DFT results

When N on O's site with added F near the interface of amorphous SiO2 on amorphous InGaZnO4 (3.0 Å into the amorphous InGaZnO4 from interface 1) is calculated with TASK (remark: one site in one model; one charge is only metastable; includes a wider rearrangement of the stack; an unsure charge correction; its depth differs with its charge; the same calculation in HSE06 missed its lab check), the (+5/+4) charge transition level above the VBM of amorphous InGaZnO4 is -2.43 eV.

When an O vacancy plus added NH near the interface between amorphous Al2O3 and the amorphous InGaZnO4 beneath it (1.5 Å into the a-InGaZnO4 from interface 1) is calculated with TASK (remark: one site in one model; a metastable level in HSE06; the passivant doesn't stay bonded at the defect; includes a wider rearrangement of the stack; an unsure charge correction; the same calculation in HSE06 missed its lab check), the (+5/+4) charge transition level above the VBM of amorphous InGaZnO4 is 1.44 eV.